Computed values

| Compound | Symmetry | Case | Functional | Remark | Result | measured |
|---|---|---|---|---|---|---|
| Nb2C | P-3m1, #164 | - | GGA-PBEsol | - | density of states N(E) averaged over approximately EF ± 0.4 eV 0.518 states/eV per atom | - |
| InBNAs | R3m, #160 | - | GGA-PBEsol | - | K0 121 GPa | - |
| Pd2Ta | Immm, #71 | - | DFT-LDA | - | density of states N(E) averaged over approximately EF ± 0.2 eV 0.591 states/eV per atom; Fermi-surface average of vF 5.107 10⁵ m/s | - |
| BiTiLaO6 | P312, #149 | on the lattice of LaZrBiO6 | r²SCAN | - | wavenumber of the lowest-lying optical phonon at the Brillouin zone centre (negative if imaginary) 55.78 cm^-1 | - |
| GaBiO3 | Cm, #8 | - | HSE | - | computed smallest valence-to-conduction band gap at the same k-point 4.112 eV | - |
| ZnV2O6 | C2 | +1.5% biaxial strain in the (100) plane | GGA-PBEsol | - | strain-induced change in total energy 2.686 meV atom⁻¹; mean biaxial stress (tension positive) 2.090 GPa | - |
| InBaAs | P3m1, #156 | - | r2SCAN0 | - | computed band gap 1.6 eV | - |
| NiTeSe | P3m1 | on the lattice of PdTeSe | GGA-PBEsol | - | intrinsic resistivity at 300 K 31 uOhm cm | - |
| Au2RhSc | P4/mmm, #123 | -3% uniaxial strain along [110] | r²SCAN | - | average strain perpendicular to the loading direction 1.114 % | - |
| GaAlN2 | R-3m | +2.25% uniaxial strain along [0001] | SCAN+rVV10 | - | atomic volume 9 Å³/atom | - |
| TlLaSe2 | R-3m, #166 | on the lattice of SmTlSe2 | HSE | - | computed band gap 1.9 eV | - |
| Ti4AlC2Se | P-6m2 | - | HSE | - | formation energy -1.0 eV per atom | - |
| Pb6SeSTe4 | C2/m, #12 | - | r²SCAN | - | formation energy -0.6 eV per atom | - |
| Mg3Sr3Ca4Ba2 | C2/m, #12 | - | HSE | - | formation energy 0.0 eV per atom | - |
| hcp Au | P63/mmc | - | DFT-LDA | - | computed band gap 0.0 eV | Au (phase not stated): band gap = 0 eV (a metal, no gap) |
| AgNiY | Cmcm, #63 | - | PET-OMat-S (machine-learned potential) | without LO-TO splitting | highest optical phonon frequency at Γ 181 cm^-1 | - |
| AlB2-type Ga2Ba | - | - | GGA-PBEsol | - | atomic volume 28 Å³/atom | - |
| gahnite (Al2ZnO4) | - | -1% biaxial strain in the (001) plane | PET-MAD-S 1.6 (machine-learned potential) | - | average lattice thermal conductivity at 300 K 27.75 W m⁻¹ K⁻¹; lattice thermal conductivity perpendicular to the c axis at 300 K 28.45 W m⁻¹ K⁻¹; κph ∥ c at 300 K 26.35 W m⁻¹ K⁻¹; direction-averaged lattice contribution to the thermal conductivity at 300 K with every element isotopically pure 28.62 W m⁻¹ K⁻¹ | unstrained Al2ZnO4 (Fd-3m): thermal conductivity = 27.3 W/(m K) (ceramic, 97.0% dense, xenon flash) |
| Lu2Si2O7 | Fd-3m, #227 | - | GGA-PBEsol | - | wavenumber of the lowest-lying optical phonon at the Brillouin zone centre (negative if imaginary) 42.88 cm^-1; average ε∞ 4.126; orientationally averaged refractive index in the long-wavelength limit 2.031; optical anisotropy Δn (ne − no) 0.000 | Lu2Si2O7 (C2/m): refractive index = 1.74 (Ce-doped) |
| MgCaLi2Br5Cl | P1, #1 | - | r²SCAN | - | average distance from Br to its 4 nearest neighbors 2.777 Å | - |
| Hg2Cd6Se5Te3 | P3m1, #156 | - | HSE | - | computed smallest valence-to-conduction band gap at the same k-point 0.380 eV; harmonic mean of the directional hole effective masses 0.213 mₑ | - |
| Al5Mo3 | Cmmm, #65 | - | GAM | - | density of states N(E) averaged over approximately EF ± 0.2 eV 0.698 states/eV per atom; VRH shear modulus G 86.19 GPa; aggregate Young's modulus Y (VRH) 221.2 GPa; Poisson's ratio (Voigt–Reuss–Hill average) 0.283; longitudinal acoustic velocity (polycrystalline average) 6.956 km/s; polycrystalline transverse sound velocity 3.828 km/s | - |
| YMoN3 | Cmcm | - | GGA-PBEsol | - | VRH shear modulus G 72.33 GPa; aggregate Young's modulus Y (VRH) 187.7 GPa; Poisson's ratio (Voigt–Reuss–Hill average) 0.297; longitudinal acoustic velocity (polycrystalline average) 6.638 km/s; polycrystalline transverse sound velocity 3.565 km/s | - |
| Sn2SrSe3 | P-3m1, #164 | on the lattice of CaSn2Se3 | HSE | - | computed band gap 0.6 eV | - |